At the PET-OMat-S (machine-learned potential) level, Hf2W2C3 (R-3m) shows a C44 of 58.14 GPa.